Computed values

formula & symmetry & system & theory & ΔH$_{f}$ [eV/atom] & experiment \\
\hline
trigonal PdLi$_{2}$Br$_{6}$ & P$\bar{3}$1m, #162 & - & r2SCAN+rVV10 & -0.95 & - \\
SrRuAsO$_{6}$ & P$\bar{3}$1m, #162 & substitutionally disordered alloy & r2SCAN meta-GGA & -1.79 & - \\
Y0.25Ca0.75B6 & Pm-3m & random alloy & r2SCAN meta-GGA & -0.48 & - \\
Sn$_{x}$Hf$_{1-x}$O$_{2}$ (x = 0.929) & P4$_{2}$/mnm, #136 & substitutionally disordered alloy & r2SCAN meta-GGA & -2.00 & - \\
Ti3P & P42/n & - & r2SCAN meta-GGA & -0.93 & - \\
YbC2 & I4/mmm & - & r2SCAN meta-GGA & -0.29 & formation enthalpy -17.9 kcal/mol, or -0.259 eV/atom (298.15 K) \\
W$_{3.75}$Ta$_{1.25}$Si$_{3}$ & I4/mcm, #140 & substitutionally disordered alloy & r2SCAN meta-GGA & -0.29 & - \\
Ca$_{2}$Ga$_{1.5}$Al$_{0.5}$O$_{5}$ & Ima2, #46 & substitutionally disordered alloy & r2SCAN meta-GGA & -2.80 & - \\
monoclinic C$_{16}$H$_{14}$N$_{4}$O$_{6}$ & P2$_{1}$/c, #14 & - & r2SCAN+rVV10 & -0.31 & - \\
Pd0.5Ni0.5Te2 & P-3m1 & random alloy & r2SCAN+rVV10 & -0.29 & - \\
orthorhombic AsPO$_{4}$ & Pnma, #62 & - & r2SCAN+rVV10 & -1.92 & - \\
trigonal Ti$_{2}$ZrTe$_{6}$ & P$\bar{3}$1m, #162 & - & r2SCAN+rVV10 & -0.89 & - \\